Relaxed structures from a DFT study of N2 adsorbed on chlorinated rutile TiO2(110), with 2.6 terminal Cl and 2.6 bridging Cl per nm²

They can include metastable forms and reference structures, such as a clean host or a free molecule. Learned potentials proposed many of the starting structures, and made any amorphous part.

A slab (Cl6H12N2O75Ti36), relaxed in r2SCAN+rVV10 with the first 54 atoms held:
131
Lattice="10.9719 0 0 3.3121 10.4601 0 0 0 28" pbc="T T F"
H 0.694 0.504 5
H 3.074 2.247 5
H 5.455 3.991 5
H 7.835 5.734 5
H 10.216 7.477 5
H 12.597 9.221 5
H 6.2 1.511 5.433
O 2.484 1.582 5.391
O 4.865 3.325 5.391
H 8.581 3.255 5.433
H 10.962 4.998 5.433
O 7.245 5.068 5.391
H 2.371 6.741 5.433
O 9.626 6.812 5.391
H 4.751 8.485 5.433
O 12.007 8.555 5.391
H 7.132 10.228 5.433
O 3.415 10.299 5.391
O 6.676 0.872 6.001
O 9.057 2.615 6.001
O 11.438 4.358 6.001
O 2.846 6.102 6.001
O 5.227 7.845 6.001
O 7.608 9.588 6.001
Ti 0 0 7.27
Ti 5.486 0 7.27
O 9.032 0.152 7.27
O 4.321 1.591 7.27
Ti 2.381 1.743 7.27
Ti 7.867 1.743 7.27
O 11.413 1.895 7.27
O 6.701 3.335 7.27
Ti 4.761 3.487 7.27
Ti 10.247 3.487 7.27
O 2.821 3.639 7.27
O 9.082 5.078 7.27
Ti 1.656 5.23 7.27
Ti 7.142 5.23 7.27
O 5.202 5.382 7.27
O 11.463 6.821 7.27
Ti 4.037 6.973 7.27
Ti 9.523 6.973 7.27
O 7.583 7.125 7.27
O 2.871 8.565 7.27
Ti 6.417 8.717 7.27
Ti 11.903 8.717 7.27
O 9.963 8.869 7.27
O 5.252 10.308 7.27
O 6.676 0.872 8.538
O 9.057 2.615 8.538
O 11.438 4.358 8.538
O 2.846 6.102 8.538
O 5.227 7.845 8.538
O 7.608 9.588 8.538
O 0.029 -0.001 9.267
O 2.418 1.745 9.298
O 4.764 3.456 9.295
O 7.164 5.217 9.277
O 9.55 6.971 9.29
O 11.907 8.7 9.279
Ti 5.909 4.309 10.446
Ti 13.107 9.57 10.366
O 8.629 0.709 10.528
Ti 1.294 0.927 10.487
O 10.999 2.452 10.536
Ti 9.071 2.621 10.549
O 7.138 2.751 10.546
O 2.418 4.203 10.543
O 9.504 4.488 10.543
O 4.801 5.947 10.525
Ti 8.361 6.12 10.478
O 11.895 6.248 10.537
O 7.181 7.687 10.531
O 3.298 7.992 10.531
O 9.566 9.437 10.546
Ti 7.61 9.591 10.53
O 5.688 9.732 10.54
Ti 6.699 0.848 10.571
O 4.766 1.009 10.574
Ti 11.464 4.346 10.595
Ti 2.859 6.095 10.556
Ti 5.236 7.832 10.65
Ti 10.675 7.782 10.621
Ti 3.602 2.621 10.733
O 2.383 1.722 11.843
O 4.803 3.501 11.837
O 7.165 5.217 11.774
O 9.53 6.959 11.817
O 11.927 8.724 11.818
O 14.278 10.446 11.767
O 11.464 4.363 12.502
O 2.858 6.099 12.499
O 5.233 7.838 12.541
O 7.614 9.566 12.508
O 6.721 0.869 12.583
O 9.065 2.586 12.567
Ti 7.16 5.225 13.543
Ti 3.333 10.452 13.53
Ti 11.894 8.726 13.636
Ti 7.891 1.758 13.693
O 11.412 1.863 13.818
O 9.08 5.07 13.831
O 5.262 5.395 13.802
Ti 3.941 6.899 13.81
O 7.577 7.083 13.83
O 2.884 8.587 13.848
Ti 6.478 8.734 13.815
O 9.994 8.858 13.847
O 5.222 10.275 13.813
O 9.069 0.141 13.88
O 4.344 1.599 13.876
O 6.751 3.343 13.851
O 2.856 3.6 13.87
Ti 10.4 3.577 13.857
O 11.472 6.856 13.872
Ti 8.688 10.402 13.883
Ti 2.376 1.724 14.042
Ti 4.784 3.511 14.035
Ti 1.699 5.229 13.961
Ti 9.537 6.953 14.043
O 11.475 4.367 15.032
O 2.869 6.104 15.021
O 7.588 9.56 14.998
Cl 9.119 2.642 15.649
Cl 6.677 0.786 15.659
Cl 5.239 7.827 15.666
N 12.149 8.701 16.086
Cl 2.249 1.596 16.245
Cl 4.888 3.683 16.24
Cl 9.443 6.934 16.261
N 12.441 8.703 17.138
